crystal & space group & system & method & remark & result \\
\hline
Si(NMe2)4 adsorbed on α-cristobalite SiO2(101) with 4.9 single silanols per nm² & - & coverage 0.61 × 10¹⁴ cm⁻², molecular state & RPBE-D3//r²SCAN+rVV10 & the same calculation in r2SCAN+rVV10 missed its lab check & adsorption energy (negative if bound) -0.93 eV \\
HfO2(-111) (monoclinic, hydroxylated, terminal OH 2.3/nm², bridging OH 2.3/nm²) & - & band of the O-H stretch of hydrogen-bonded OH bonded to two Hf (2 modes per cell) at the reacting site before the step OH* + EtSH → SEt* + H2O, 1.3 nm² per periodic cell & r²SCAN+rVV10 & not checked against measurements & infrared intensity (per cell, field normal to the surface) 75 km/mol \\
Si-H bond oxidation by H2O2 in aqueous solution (Si cluster model SiH(SiH3)2-H) & - & 3 additional explicit water molecules, 1 M etchant, stepwise oxidation & ωB97M-V/SMD//B3LYP-D4 & this method missed its lab check & Gibbs energy of the reactant complex relative to the separated reactants (25 °C) 30.3 kJ/mol; Gibbs energy of the intermediate relative to the separated reactants (adduct, 25 °C) 111.5 kJ/mol; Gibbs energy of the second transition state relative to the separated reactants (H-O forms, Si-H breaks and O-O breaks, 25 °C) 145.8 kJ/mol; Gibbs energy of the product complex relative to the separated reactants (25 °C) -383.7 kJ/mol \\
appearance of Cl⁺ from gaseous ReOCl3 under electron impact (co-products: ReOCl2 + 2 e⁻) & - & - & ωB97M-V//ωB97X-D3(BJ) & not checked against measurements & thermochemical threshold energy at 0 K 16.01 eV \\
single Pb atom on freestanding 1T-PtS2 monolayer with two S vacancies at nearest sites on opposite faces & - & - & HSE06+rVV10 on r²SCAN+rVV10 geometries & not checked against measurements; the empty opening is metastable & barrier to pass through the sheet from where it lands 1.82 eV \\
AgMo6Se8 & R-3 & - & r2SCAN meta-GGA & - & lattice constant a (hexagonal axes) 9.812 Å; lattice constant c (hexagonal axes) 11.340 Å \\
F⁻ formation from gaseous SiF3(O2CH) by electron-induced ion-pair dissociation, leaving SiF2(O2CH)⁺ & - & - & B2GP-PLYP-D3(BJ)//ωB97X-D3(BJ) & not checked against measurements & thermochemical threshold energy at 0 K 10.67 eV \\
amorphous oxide with a metal composition of In:Ga:Zn = 1:1:4 & - & In atom (with a share of the trapped electrons; neighbours O at 2.07, 2.09 and 2.27 Å; nearest metal Zn at 2.45 Å; 4.27 Å from the defect) at interstitial H (charge -1; as a hydroxyl; nearest metals Ga at 2.5 Å, Zn at 2.6 Å, Zn at 2.6 Å, In at 2.6 Å and Zn at 2.7 Å) & r2SCAN meta-GGA & a learned potential made the glass; it may ionize in a larger cell; metals trap two of the electrons, and in HSE06 such forms are almost never as stable as charge +1 & gain of s electrons in the atom's sphere (relative to the same atom without the defect) 0.20 \\
reactant complex of the gas-phase abstraction Cu(iPr-amd) + OH → Cu(CH3CH(CH2)NC(CH3)NCH(CH3)CH3) + H2O & - & doublet; iPr-amd: N,N'-diisopropylacetamidinate & PBE0-D3(BJ)//ωB97X-D3(BJ) & not checked against measurements & enthalpy at 298 K relative to the separated reactants -292.4 kJ/mol \\
ionizing electron–Sc(SiH3)3 collision yielding a rearranged Sc(SiH3)2 cation, neutral SiH3 and 2 free electrons in the gas phase & - & - & r²SCAN-D4//ωB97X-D3(BJ) & not checked against measurements & thermochemical threshold energy at 0 K 7.95 eV \\
Si-H bond oxidation by Br2 in aqueous solution (Si cluster model SiH(SiH3)2-H) & - & one-step oxidation, [etchant] = 1 M, 3 extra explicit H2O & ωB97M-V/SMD//B3LYP-D4 & this method missed its lab check & Gibbs energy of the reactant complex relative to the separated reactants (25 °C) 26.7 kJ/mol; Gibbs energy of the product complex relative to the separated reactants (25 °C) -218.1 kJ/mol \\
low-density a-InGaZnO4 model with ρ = 5.24 g·cm⁻³ & - & O atom (neighbours Ga at 1.85 Å (which has 4 O), Zn at 1.94 Å (4 O), In at 2.15 Å (4 O); 2.47 Å from the defect) at an O vacancy (charge +2; the missing O was bonded to 1 In, 1 Ga and 1 Zn; nearest metals In at 2.3 Å, Zn at 2.4 Å, Ga at 2.8 Å, In at 3.1 Å and Ga at 3.4 Å), broadening of 1 eV, energy axis shifted so the ZnO peak matches experiment & r²SCAN with a full core hole & such values missed their lab check; a learned potential made the glass & onset of the O K-edge absorption (where the cross-section reaches 0.25 Mb) 531.61 eV; centroid of the O K-edge absorption (over 528 to 548 eV) 538.26 eV; peak energy of the O K-edge absorption (1st of 3 peaks) 533.2 eV; peak energy of the O K-edge absorption (2nd of 3 peaks) 537.4 eV; peak energy of the O K-edge absorption (3rd of 3 peaks) 544.4 eV \\